| Formula | Space group | Functional | Lattice constant a [Å] | Lattice constant b [Å] | Lattice constant c [Å] |
|---|---|---|---|---|---|
| CsSnSb | C2/m, #12 | DFT-r2SCAN | 15.06 | 4.443 | 8.707 |